First-principles data

Calculations on the Pt6Cu5Sb (001) surface (space group Immm) (thickness t = 5.9 Å) with DFT-PBEsol yield a DOS within ~0.2 eV of EF of 0.708 states/eV per atom.

With DFT-HSE06, we obtain for the PdNi5 (10-10) surface (space group P-3m1) (thickness t = 11.0 Å) a DOS within ~0.2 eV of EF of 0.259 states/eV per atom, an electron spin polarization in an energy window around EF of -15.69 % and a maximum local spin moment of 1.241 μB.

With DFT-r2SCAN, we obtain for the (311) surface of VCo3 (space group Pm-3m) (4.2 Å film) (remark: doubtful: this method may have relaxed the cell to another structure than the given one) a DOS within ~0.2 eV of EF of 0.804 states/eV per atom, an electron spin polarization in an energy window around EF of -49.80 % and a maximum local spin moment of 2.109 μB.

With DFT-PBEsol, we obtain for the (100) surface of Ca2Cu2Ga (space group Immm) (4.2 Å film) a DOS within ~0.2 eV of EF of 0.653 states/eV per atom.

Calculations on SrZn2InGa (space group Imm2) with r2SCAN+D4 yield a DOS within ~0.2 eV of EF of 0.322 states/eV per atom.

With DFT-PBEsol, we obtain for the (100) surface of ScCoC2 (space group P4/nmm) (15.0 Å film) a DOS within ~0.2 eV of EF of 0.248 states/eV per atom.

Calculations on the Au4Al (100) surface (space group I4/m) (thickness t = 10.8 Å) with DFT-HSE06 yield a DOS within ~0.2 eV of EF of 0.249 states/eV per atom.

Calculations on the Au2Cu (001) surface (space group I4/mmm) (thickness t = 22.9 Å) with DFT (LDA) (remark: doubtful) yield a DOS within ~0.2 eV of EF of 0.263 states/eV per atom.

Calculations on Hf2CuGe2 (space group C2/m) with DFT-PBEsol yield a DOS within ~0.2 eV of EF of 0.410 states/eV per atom.

Calculations on Ca2Pt2In (space group C2/c) with optB88-vdW yield a DOS within ~0.2 eV of EF of 0.377 states/eV per atom.

With HSE12s, we obtain for the (110) surface of Mg4MnPd5 (space group P4/mmm) (4.3 Å film) (remark: not the ground state; doubtful) a DOS within ~0.2 eV of EF of 0.294 states/eV per atom.

With DFT (LDA), we obtain for the (100) surface of MnCo (space group Pmma) (5.8 Å film) (remark: doubtful) a DOS within ~0.2 eV of EF of 1.462 states/eV per atom, an electron spin polarization in an energy window around EF of -0.27 % and a maximum local spin moment of 0.976 μB.

Calculations on a (100) film of MgRh2Zn2 (about 14 Å thick (on the ordered crystal's own axes), with Al for the outermost Zn) with HSE12s yield a DOS within ~0.2 eV of EF of 0.268 states/eV per atom.

With DFT-HSE06, we obtain for the (100) surface of Ti5MoCu2 (space group I4/mmm) (11.1 Å film) a DOS within ~0.2 eV of EF of 0.990 states/eV per atom.

Calculations on a (11-20)-oriented film of ScAuIn (~9 Å thick, outermost In replaced by Ga) with DFT-PBEsol yield a DOS within ~0.2 eV of EF of 1.011 states/eV per atom.

Calculations on the (311) surface of L12 TiPd3 (space group Pm-3m) (3.5 Å film) with DFT (LDA) yield a DOS within ~0.2 eV of EF of 0.810 states/eV per atom.

Calculations on the TaIrSi (001) surface (space group Pnma) (thickness t = 14.5 Å) with TASK yield a DOS within ~0.2 eV of EF of 0.512 states/eV per atom.

Calculations on PdAuNiSn2 (space group P3m1) with DFT-PBEsol yield a DOS within ~0.2 eV of EF of 0.409 states/eV per atom, an isotropic shear modulus μ (Hill approximation) of 23.54 GPa, an E_Hill of 66.40 GPa, a single-crystal elastic constant C11 of 157.7 GPa, a single-crystal elastic constant C12 of 118.2 GPa and a single-crystal elastic constant C13 of 89.34 GPa.

Calculations on the Mg3La2Pd2 (100) surface (space group C2/m) (thickness t = 14.4 Å) with mBEEF yield a DOS within ~0.2 eV of EF of 0.686 states/eV per atom.

Calculations on the CaPdCd (100) surface (space group Pnma) (thickness t = 10.8 Å) with DFT (LDA) yield a DOS within ~0.2 eV of EF of 0.488 states/eV per atom.

Calculations on the Nb4NiInC2 (11-20) surface (space group P-6m2) (thickness t = 6.2 Å) with SG4 yield a DOS within ~0.2 eV of EF of 0.666 states/eV per atom.

Calculations on Ti2CSb (space group R-3m) with r2SCAN+rVV10 yield a DOS within ~0.2 eV of EF of 0.810 states/eV per atom and an average Fermi velocity of 3.947 10⁵ m/s.

With DFT-PBEsol, we obtain for PdNi3 (space group R-3m) a DOS within ~0.2 eV of EF of 1.620 states/eV per atom, an average Fermi velocity of 2.542 10⁵ m/s, an electron spin polarization in an energy window around EF of -76.09 % and a maximum local spin moment of 0.711 μB.

Calculations on the (11-20) surface of BaIrGa2 (space group R-3m) (8.6 Å film) with DFT-r2SCAN yield a DOS within ~0.2 eV of EF of 0.661 states/eV per atom.